DFT results

Within PBEsol, hcp Cu (space group P63/mmc) is found to have a crystal density of 9.282 g/cm3, an average nearest-neighbor distance ⟨dNN⟩ of 2.523 Å, an a-axis lattice constant of 2.525 Å, a c lattice constant of 4.117 Å and an average distance from the Cu site to its 12 nearest neighbors of 2.524 Å. Measurements on Cu (Fm-3m) find a density of 8.93 g/cm³ (wire).